Simulation summary

When monoclinic Ge3Si (C2/m, monoclinic) is calculated with PET-MAD-S 1.6 (machine-learned potential) (remark: without LO-TO splitting), the highest-frequency Γ mode without LO–TO splitting is 462 1/cm. When trigonal NiZnSn2 (P-3m1, trigonal) (pressure: 7.5 GPa) is calculated with DFT-LDA, the volume is 17 Å^3/atom. We ran MACE-MPA-0 (machine-learned potential) on a two-dimensional (2D) nanosheet of VPt2S6 and found that its formation energy is -0.4 eV/atom. When rhombohedral SnSi6C7 (R3m, rhombohedral) ((11-20) biaxial strain, ε = +1%) is calculated with DFT (PBE), the ε⊥ (normal to the (11-20) plane) is -0.332 %.